## the reaction CCC(C)O* → CCCC* + O* on Ru(10-11)
harmonic transition-state theory on RPBE//rev-vdW-DF2 results
log10 kf(200 °C) in s⁻¹: -4.4
log10 kf(300 °C) in s⁻¹: -1.5
log10 kf(400 °C) in s⁻¹: 0.5
log10 of the reverse rate constant in s⁻¹ at 300 °C, per site at unit coverages: -2.6

## the reaction MoF6* → MoF5* + F* on Mo(110) precovered with 10.7 Si per nm², 1.12 nm² cell
harmonic transition-state theory on r2SCAN+rVV10//rev-vdW-DF2 results
remark: the same calculation in rev-vdW-DF2 missed its lab check on clean surfaces' barriers; the surface itself rearranges; only an estimate, as no saddle converged; may be too fast, as any rise to the separated fragments isn't counted; further bonds break past the saddle
log10 kf(200 °C) in s⁻¹: 11.7
log10 kf(300 °C) in s⁻¹: 11.9
log10 kf(400 °C) in s⁻¹: 12.0
base-10 logarithm of the reactive sticking coefficient at 300 °C: 0.0

## elementary step N2H4* + F* ⟶ NH2NH* + HF* on F-precovered Ir(111) at 11.6 F per nm², surface cell area 1.03 nm²
harmonic transition-state theory on RPBE//rev-vdW-DF2 results
remark: a lower minimum lies just before the saddle; may be too fast, as any rise to the separated fragments isn't counted
log10 k_fwd (s⁻¹ per site, unit coverages) at 200 °C: 6.6
log10 k_fwd (s⁻¹ per site, unit coverages) at 300 °C: 7.8
log10 k_fwd (s⁻¹ per site, unit coverages) at 400 °C: 8.6

## SiHN(C(CH3)(NCH3))(CH3)* → SiN(C(CH3)(NCH3))(CH3)* + H* on the Rh(111) surface
harmonic transition-state theory on r2SCAN+rVV10//rev-vdW-DF2 results
remark: the same calculation in rev-vdW-DF2 missed its lab check on barriers; no saddle, as the path falls straight to the products; the slab's lower magnetic state isn't used
log10 kf(200 °C) in s⁻¹: 12.8
log10 kf(300 °C) in s⁻¹: 12.8
log10 kf(400 °C) in s⁻¹: 12.8
log10 of the reverse rate constant in s⁻¹ at 300 °C, per site at unit coverages: 10.0

## dissociation of adsorbed Al(CH3)Cl into adsorbed AlCl and CH3 on the Al-terminated Al3Ta(110) surface
harmonic transition-state theory on r2SCAN+rVV10//rev-vdW-DF2 results
remark: the same calculation in rev-vdW-DF2 missed its lab check on barriers; the saddle has no imaginary mode on a rigid slab
log10 kf(200 °C) in s⁻¹: 4.4
log10 kf(300 °C) in s⁻¹: 5.9
log10 kf(400 °C) in s⁻¹: 6.9
log10 of the reverse rate constant in s⁻¹ at 300 °C, per site at unit coverages: 12.8

## reaction Ti(N(CH3)2)3Cp(NH)* + H* → Ti(N(CH3)2)2Cp(NH)* + HN(CH3)2* on N/Ti-terminated TiN(100)
harmonic transition-state theory on optB88-vdW//rev-vdW-DF2 results
remark: the same calculation in rev-vdW-DF2 missed its lab check on barriers; a lower path, on which other bonds change too, may exist
log10 k_fwd (s⁻¹ per site, unit coverages) at 200 °C: 4.9
log10 k_fwd (s⁻¹ per site, unit coverages) at 300 °C: 6.2
log10 k_fwd (s⁻¹ per site, unit coverages) at 400 °C: 7.2
log10 of the reverse rate constant in s⁻¹ at 300 °C, per site at unit coverages: -10.4

## the reaction Ru(acac)3* → Ru(acac)2* + acac* on Al-terminated RuAl(100) precovered with 1.2 acac per nm², 1.61 nm² cell, acac: acetylacetonate
harmonic transition-state theory on rev-vdW-DF2 results
remark: this method missed its lab check on clean surfaces' barriers; the path may rise further; only an estimate, as no saddle converged; may be too fast, as any rise to the separated fragments isn't counted
log10 kf(200 °C) in s⁻¹: 11.9
log10 kf(300 °C) in s⁻¹: 12.0
log10 kf(400 °C) in s⁻¹: 12.0